B substituting for Si (site 2 of 5) in CSi5 (P3m1) (1 in 20) was studied in LDA (remark: doubtful: it includes the strain energy of another functional's geometry), where its energy of substitution equals -0.68 eV.
Sn3Y (Pm-3m, #221) was studied in LDA, where its average volume per atom equals 24.3 A^3/atom.
Within RPBE+D3, a neutral indium monovacancy (4-fold site) in GaIn2S4 (P3m1, #156) (28 atoms/cell) (remark: doubtful) is found to have a density of states within about 0.4 eV of the Fermi energy of 0.117 states/eV per atom.
Within PBE+D3, SrZnAlSi2 (P3m1) (remark: doubtful: it includes the strain energy of another functional's geometry) is found to have a ΔH_f of -0.22 eV per atom.
Within WC, a WIn2O6(001) slab (P4_2/mnm, #136) (film 9.6 angstroms in thickness) is found to have an ionisation energy of 4.81 eV.
Within HSE06@PBE, a cubic magnesium germanide(111) slab (film 11.0 angstroms in thickness) is found to have an ionisation energy of 3.51 eV.
a gallium phosphide(11-20) slab (R-3m, #166) (film 7.8 angstroms in thickness) was studied in PBE, where its surface energy per unit area equals 0.77 J m-2. When GaP (F-43m) is measured, the surface energy is 2.6 J/m² (single crystal, (100) face, indentation bend fracture).
A neutral gallium-on-ruthenium antisite defect in GaRu3 (P6_3/mmc, #194) (Ga-rich case, periodic cell with 24 atoms) was studied in PBEsol, where its E_f equals -0.46 eV.
Within PBE, an ordered MgS0.5Se0.5(11-20) slab (R3m, #160) (film 10.1 angstroms in thickness) is found to have a theoretical minimum direct energy gap of 2.937 eV.
ordered Sc0.5Al0.5N (P4/mmm, #123) was studied in PW91 (remark: doubtful: it includes the strain energy of another functional's geometry), where its ΔH_f equals -1.43 eV per atom.
a TlCsClI(110) slab (P4mm, #99) (film 3.5 angstroms in thickness) was studied in PBE, where its ionisation energy equals 4.95 eV.
Within PBEsol, NbZr3Pb2Ba2O12 (I4mm, #107) (remark: doubtful: the cell and its end members may not have kept one structure) is found to have a ΔH_mix relative to BaPbNb2O6 (P4/mmm) and BaPbZr2O6 (P4/mmm) of 14.93 meV atom⁻¹.
Al4AsP3O16 (I-4, #82) was studied in PBE, where its electron band mass equals 0.78 m₀.
Within rev-vdW-DF2, Bi2Sb6SeS11 (Pm, #6) is found to have a density of 5.247 g/cm3, an average nearest-neighbour interatomic distance of 2.722 angstrom, a cell parameter a of 6.856 angstrom, a b lattice parameter of 3.950 angstrom, a unit cell dimension c of 18.61 angstrom and a β angle of the conventional unit cell of 97.08 deg.
The (10-10) surface of RhCo2 (P-3m1) (8.9 Å film) was studied in SevenNet-0 (machine-learned potential), where its surface energy per unit area equals 1.87 J m-2.
Within PBE, CdSnO3 (C2/m) is found to have a cell parameter a of 12.15 angstrom, a b lattice parameter of 3.301 angstrom, a unit cell dimension c of 7.551 angstrom, a density of 6.411 g/cm3, an average nearest-neighbour interatomic distance of 2.082 angstrom and a β angle of the conventional unit cell of 107.3 deg. Experimentally, CdSnO3 (perovskite type, Pnma) has a density of 7.615 g/cm³ (X-ray cell volume).
Within LDA, mercury on the gallium site (next to 1 Ga and 3 Se) in ordered GaSe0.5S0.5 (P-6m2, #187) (site fraction 1/16) (remark: doubtful: it includes the strain energy of another functional's geometry) is found to have an energy of substitution of 1.70 eV.
A neutral germanium-on-selenium antisite defect (next to 3 Sb) in GeSb2Se4 (R3m, #160) (28 atoms/cell) was studied in rev-vdW-DF2, where its average nearest-neighbor outward relaxation at the defect site equals -0.187 angstrom and its largest atomic shift in the host crystal equals 0.234 angstrom.
Within PBEsol, ZrTiO4 (C2/m) is found to have a minimum nearest-neighbour distance of 1.892 angstrom.
SnCuAg2 (Pmm2, #25) was studied in WC, where its density of states within about 0.4 eV of the Fermi energy equals 0.269 states/eV per atom.
Within PBE, a ZrWSi2(010) slab (Pmc2_1, #26) (film 20.0 angstroms in thickness) is found to have an electron work function of 3.46 eV.
Nb2AsP (Cm) was studied in PBE, where its average volume per atom equals 16.8 A^3/atom.
Within HSEsol, a scheelite-type NaO4I(001) slab (film 5.7 angstroms in thickness) is found to have a theoretical minimum direct energy gap of 4.358 eV.
Within r²SCAN, a zircon-type lutetium phosphate(110) slab (film 7.2 angstroms in thickness) is found to have an ionisation energy of 7.79 eV.